Computed values

Compound  Functional  Remark  Harmonic-oscillator adsorption free energy at 10 Pa, 200 °C [eV]  Harmonic-oscillator adsorption free energy at 10 Pa, 300 °C [eV]  Harmonic-oscillator adsorption free energy at 10 Pa, 400 °C [eV]
SiHF3/C54-TiSi2(131) (Si/Ti-terminated, axis convention a < b < c)  r²SCAN+rVV10//rev-vdW-DF2  the same calculation in rev-vdW-DF2 missed its lab check on binding energies; some starts fell apart, so it may be short-lived  -0.14  0.11  0.35
NO/Ru(10-15) adsorption system  r²SCAN+rVV10//rev-vdW-DF2  the same calculation in rev-vdW-DF2 missed its lab check on binding energies  -2.11  -1.85  -1.59